Calculated properties

transition-state theory on rev-vdW-DF2//r2SCAN+rVV10 (no better than guessing on published processes) predicts that the initial uptake of HfCl4 after the inhibitor isopropanol (100 Pa; a full layer wherever it stays) on W(110) (bare) against a-Si3N4 terminated by NH2 at 4.3 per nm² and NH at 4.3 per nm² (precursor at 10 Pa) (remark: this method missed its lab check on sticking probabilities; first steps on ideal surfaces, not a film's selectivity; one patch of a glass that a learned potential made; the limits are for a further step that takes 1 s or no time; the slab has a lower form; this approach missed its lab check on selectivity; uptake on Si3N4 is rough; uptake on W(110) is rough) has a lower limit of log10 of the uptake rate on W(110) over that on Si3N4 (350 °C) of -12.6 and a upper limit of log10 of the uptake rate on W(110) over that on Si3N4 (350 °C) of -11.3.